Simulation summary

DFT (LDA) run on NaLiTaNbO6 [R3], 1 + 1 superlattice finished: formation enthalpy = -3.0 eV/atom
PBEsol+U run on NiClBr, sheet, two layers, turned 180°, Cl over Br finished: magnetic moment per atom = 0.7 μ_B/atom
WC run on ordered NiSe0.5S0.5 [No. 160], 1/1 superlattice finished: D(E) averaged from about 0.4 eV below to about 0.4 eV above EF = 0.560 states/eV per atom
DFT-PBE run on LiScSeS [No. 156], 2/2 superlattice finished: hole effective mass (harmonic mean over directions) = 0.689 m₀
DFT-PBEsol run on HfZrV2Re2 [Pmma], 2 + 2 superlattice finished: calculated energy band gap = 0.0 eV
rev-vdW-DF2 run on InGaS2, sheet, two layers, parallel, S over a hollow (remark: doubtful) finished: VBM depth below vacuum = 6.5 eV
PET-MAD-S 1.6 (machine-learned potential) run on LaYO3 [P3m1], 1 + 1 superlattice finished: average volume per atom = 15 Å³ per atom
PBE+D3(BJ) run on ordered InSe0.5S0.5, two-dimensional (2D) nanosheet, bilayer, parallel stacking, Se above a hollow site finished: lattice constant a = 3.952 angstrom, average nearest-neighbour interatomic distance = 2.599 angstrom, z_max − z_min of the atomic positions = 13.47 angstrom, centre-to-centre interlayer spacing = 8.189 angstrom
TPSS run on TaNbMo2As4 [No. 6], 1/1 superlattice finished: calculated energy band gap = 0.0 eV
DFT (LDA) run on NaLiNb2O6 [No. 146] finished: hole effective mass (harmonic mean over directions) = 2.391 m₀
DFT-PBEsol run on Ge2STe [Cm] finished: calculated energy band gap = 0.4 eV
PBE+D3(BJ) run on BiSbSe2Te, sheet, two layers, turned 180°, Se over Sb finished: VBM depth below vacuum = 5.3 eV
DFT-PBE run on cubic MgAgF3 finished: me* = 0.45 m₀
DFT-PBEsol run on Cd3STeSe [No. 25], 1/1 superlattice finished: average volume per atom = 29 Å³ per atom
optB88-vdW run on SiGeTeS3 [No. 3], 2/2 superlattice (remark: doubtful) finished: hole effective mass (harmonic mean over directions) = 1.740 m₀
DFT-PBEsol run on ordered KCl0.5I0.5 [No. 12] (remark: doubtful: it includes the strain energy of another functional's geometry) finished: formation enthalpy = -1.8 eV/atom